Eu2Ni2SiC (Immm, no. 71)
functional: r²SCAN
shear elastic modulus: 40 GPa
Young's modulus: 105 GPa

BaLaCuTe3 (Pnma, no. 62)
functional: r2SCAN+rVV10
shear elastic modulus: 19 GPa
Young's modulus: 50 GPa

BaV3O8 (P21/m)
functional: r²SCAN
shear elastic modulus: 33 GPa
Young's modulus: 87 GPa

Gd3ONSe2 (C2/m, no. 12)
functional: r²SCAN
shear elastic modulus: 42 GPa
Young's modulus: 107 GPa

Sc2SiI2 (R-3m, no. 166)
functional: r²SCAN
shear elastic modulus: 13 GPa
Young's modulus: 32 GPa

MgF2 (Pa-3)
functional: r²SCAN
shear elastic modulus: 63 GPa
Young's modulus: 160 GPa
observed: MgF2 (P42/mnm): shear modulus 54.7 GPa, Young's modulus 114 GPa (polycrystal)

MnGa2Se4 (I-42m, no. 121)
functional: r²SCAN
shear elastic modulus: 21 GPa
Young's modulus: 54 GPa

ScCu4In (F-43m, no. 216)
functional: r²SCAN
shear elastic modulus: 67.7 GPa
Young's modulus: 173 GPa

AgNi2SeO6 (P1)
functional: r2SCAN+U
shear elastic modulus: 54 GPa
Young's modulus: 145 GPa

Li4Al3Cr3Sb2O16 (Cm)
functional: r2SCAN+U
shear elastic modulus: 99 GPa
Young's modulus: 249 GPa

V5ZnGa4 (P4/mmm)
functional: r²SCAN
shear elastic modulus: 55 GPa
Young's modulus: 143 GPa

MgB2O4 (C2/c, no. 15)
functional: r2SCAN+rVV10
shear elastic modulus: 108 GPa
Young's modulus: 269 GPa

Zn2W3O8 (P63mc, no. 186)
functional: r2SCAN+U
shear elastic modulus: 76 GPa
Young's modulus: 203 GPa

VFeAs2 (Pmc21)
functional: r²SCAN
shear elastic modulus: 70 GPa
Young's modulus: 166 GPa

BaAu3Cd2 (Cmcm, no. 63)
functional: r²SCAN
shear elastic modulus: 15 GPa
Young's modulus: 42 GPa

Cu4MnTe4 (C2/m, no. 12)
functional: r²SCAN
shear elastic modulus: 18 GPa
Young's modulus: 49 GPa

Cd3Zr2O7 (Cmc21)
functional: r²SCAN
shear elastic modulus: 61 GPa
Young's modulus: 164 GPa

Be2PbGeAs4 (I-4, no. 82)
functional: r²SCAN
shear elastic modulus: 47 GPa
Young's modulus: 114 GPa

Li3BaP2 (C2/m)
functional: r2SCAN+rVV10
shear elastic modulus: 31 GPa
Young's modulus: 75 GPa

La5IrS4 (I4/m, no. 87)
functional: r²SCAN
shear elastic modulus: 32 GPa
Young's modulus: 84 GPa

Li3V5O10 (P-1)
functional: r2SCAN+U
shear elastic modulus: 69 GPa
Young's modulus: 167 GPa

Nb5Te4 (I4/m, no. 87)
functional: r²SCAN
shear elastic modulus: 31 GPa
Young's modulus: 79 GPa

Tl6WO12 (R-3, no. 148)
functional: r²SCAN
shear elastic modulus: 41 GPa
Young's modulus: 113 GPa

HfSnSi4O12 (C2/c)
functional: r²SCAN
shear elastic modulus: 54 GPa
Young's modulus: 135 GPa